First-principles data

crystal; space group; theory; remark; result; observed
MnTiWO6; P-31c; r2SCAN+U; -; "maximum spin moment within an atomic sphere 4.28 Bohr magnetons; average spin splitting in the highest 1 eV of occupied states 0.006 eV; mean spin-splitting energy over the first 1 eV of the unoccupied bands 0.006 eV; E(best non-AM order) − E(best AM order) 1.5 meV per magnetic atom"; -
As2PZr3; Immm; r2SCAN; -; "intraband plasma frequency 4.83 eV; Fermi velocity v_F (rms) 6.14 ×10⁵ m/s; λ × ρ_0 13.7 ×10⁻¹⁶ Ω m²; ħω_p,min 3.19 eV; maximum plasma frequency 6.21 eV; ρλ along the most favorable axis 8.81 ×10⁻¹⁶ Ω m²"; -
Co2Dy3Ge4; C2/m; r2SCAN; -; "elastic stiffness C44 54.6 GPa; elastic stiffness C55 53.4 GPa; elastic stiffness C66 81.4 GPa; elastic stiffness C15 9.2 GPa; elastic stiffness C25 9.5 GPa; elastic stiffness C35 -17.2 GPa"; -
MgO6Rb2Se2; R-3m; r2SCAN; -; "mean Bader charge on rubidium atoms 0.87 e; mean Bader charge on magnesium atoms 1.77 e; mean Bader charge on selenium atoms 1.98 e; mean Bader charge on oxygen atoms -1.25 e"; -
Cl4TcTl; P-1; r2SCAN+rVV10; -; band center ε_3p − E_VBM of occupied Cl states -2.60 eV; -
ZnIr2Se4; Fd-3m; r2SCAN shifted to the HSE06 gap; -; "coefficient of direct absorption for 589 nm light 7.1 per μm; η_max of an ideal 0.5 μm thick solar cell (direct transitions only) 24.5 %"; -
C11H9N3O4; P2_1/m; r2SCAN+rVV10; -; B_0 24 GPa; -
ZnNiO(AsO4); Pnma; r2SCAN+U shifted to the HSE06 gap; -; "a-axis refractive index at 589 nm 2.17; refractive index along the b axis at 589 nm 2.60; RI at 589 nm (along c) 2.31"; -
cristobalite-like germanium diselenide; I-42d; r2SCAN + SOC; -; r2SCAN E_g w/ SOC 1.75 eV; GeSe2 (amorphous): optical gap = 2.2 eV (optical absorption)
V3O5F3; Cc; HSE06; -; "largest magnitude of the magnetisation integrated over one V-centred atomic sphere 0.74 Bohr magnetons; largest magnitude of the magnetisation integrated over one O-centred atomic sphere 0.11 Bohr magnetons"; -
Ba3HfF10; Cmcm; r2SCAN + SOC; -; "valence-band spin-splitting energy 0.00 meV; valence-band spin-splitting constant 0.00 eV Å; spin splitting of the conduction band 0.00 meV; spin-splitting parameter α of the conduction band 0.00 eV Å"; -
Cu2GaPt; F-43m; r2SCAN; -; "ε_2^inter(0.5 eV) 42; ε_2^inter(0.75 eV) 24; ε_2^inter(1 eV) 8.6; ε_2^inter(1.25 eV) 4.7; ε_2^inter(1.5 eV) 2.7; ε_2^inter(2 eV) 6.1"; -
Pd2Au8In; C2/m; r2SCAN; -; computed E_gap 0.0 eV; -
AuRhSc2; P4/mmm; r2SCAN; metallic, and in good metals electrons carry most of the heat; "bulk modulus divided by modulus of rigidity 3.55; compressional wave velocity 4.47 km/s; sound velocity v_T (shear mode) 2.02 km/s; average elastic wave velocity v_m 2.28 km/s; T_Debye 259 K; minimum lattice thermal conductivity κ_min 0.69 W/m·K"; -
AuCoSc4; C2/c; r2SCAN; -; "ε_1 at 633 nm 1.4; imaginary permittivity ε″ at 633 nm 17"; -
MgVNi14; P4/mmm; r2SCAN; -; "mean Bader basin volume V_Bader of Mg 4.6 Å³; mean Bader basin volume V_Bader of V 9.2 Å³; mean Bader basin volume V_Bader of Ni 11.5 Å³"; -
PbBOF3; P21/c; r2SCAN+rVV10; -; "mean Bader basin volume V_Bader of Pb 19.8 Å³; mean Bader basin volume V_Bader of B 1.1 Å³; mean Bader basin volume V_Bader of O 12.5 Å³; mean Bader basin volume V_Bader of F 12.2 Å³"; -
Ag4BaTe3; P4/mmm; r2SCAN+rVV10; -; "mean Bader charge on silver atoms 0.17 e; mean Bader charge on barium atoms 1.40 e; mean Bader charge on tellurium atoms -0.70 e"; -
BaMg2CoGa; P4/mmm; r2SCAN; -; "Mg quadrupolar coupling constant C_Q (absolute value) 15.8 MHz; highest-frequency Mg NQR line 4.60 MHz; principal EFG component V_zz at the Co site 1.06 ×10²¹ V/m²; Co quadrupolar asymmetry parameter η_Q 0.00; Co quadrupolar coupling constant C_Q (absolute value) 10.8 MHz; highest-frequency Co NQR line 2.31 MHz"; -
Al3Ca2Pt2Sn; Cm; r2SCAN; -; avg. Im ε_inter for λ from 800 to 2500 nm 29; -
Cs2Pb2UTe6; C2/m; r2SCAN + SOC; -; "valence-band spin-splitting energy 0.00 meV; valence-band spin-splitting constant 0.00 eV Å; spin splitting of the conduction band 0.00 meV; spin-splitting parameter α of the conduction band 0.00 eV Å"; -
Y3MnGa3; C2/m; r2SCAN; -; "intraband plasma frequency 2.13 eV; Fermi velocity v_F (rms) 2.95 ×10⁵ m/s; λ × ρ_0 34.8 ×10⁻¹⁶ Ω m²; ħω_p,min 1.35 eV; maximum plasma frequency 2.79 eV; ρλ along the most favorable axis 21.0 ×10⁻¹⁶ Ω m²"; -
CoCu6GeS8; F-43m; HSE06; -; computed single-spin-channel band gap 1.84 eV; -
B2GdO6Rb3; P-3m1; HSE06; -; computed E_gap 4.4 eV; -
Te (tellurium); P6_3mc; r2SCAN+rVV10; -; "E above hull 82 meV per atom; E_coh 2.42 eV/atom; D_calc 6.31 g/cm3; formation energy with SOC 0.084 eV/atom"; "Te (P3121): cohesive energy = 199 kJ/mol (standard atomisation enthalpy); Te (amorphous): formation enthalpy = 2.7 kcal/mol (298 K, relative to crystalline Te); Te (hexagonal chains, P3121): density = 6.25 g/cm³ (298 K)"
NbSSe3Tl3; R3m; HSE06; -; "computed direct gap E_g^dir 2.50 eV; bandgap calculated with spin–orbit coupling (SOC) 2.16 eV; computed SOC-corrected minimum direct gap 2.31 eV"; -
AlMgZn4; F-43m; r2SCAN; -; "occupation n_3d per Zn atom 10; occupied Zn 3d band centre relative to E_F -8.21 eV; occupation n_3p per Al atom 3.3; occupied Al 3p band centre relative to E_F -3.98 eV"; -
FeIrMg2O6; R3; r2SCAN+U; -; "shortest Fe–O bond length 1.94 Å; shortest Ir–O bond length 1.95 Å; shortest Mg–O bond length 2.02 Å"; -
CuGa5Te8; C2; r2SCAN+rVV10; -; "shear modulus G 23.2 GPa; tensile modulus 57.9 GPa; Poisson's ratio (μ) 0.25; D_calc 5.72 g/cm3; hydrostatic bulk modulus 38.1 GPa; universal anisotropy index A^U 0.68"; -
Y2AuIn; P4/mmm; r2SCAN; -; "mean Bader charge on yttrium atoms 1.61 e; mean Bader charge on gold atoms -1.82 e; mean Bader charge on indium atoms -1.39 e"; -
AlB3Ni6; Cmc2_1; r2SCAN; -; "unscreened free-carrier plasma energy ħω_p 2.70 eV; lowest plasmon energy 20.84 eV; −ε_1/ε_2 at 633 nm 0.05; total solar absorptance of an opaque surface 45 %; VLT (10 nm film) 29 %; energy width ΔE of the hyperbolic window 0.00 eV"; -
S2SeSiY4; P2/m; r2SCAN; -; "abs. cross section per particle volume (small sphere in water, 400–700 nm) 20 μm²/μm³; abs. cross section per particle volume (small sphere in water, 700–1350 nm) 19 μm²/μm³"; -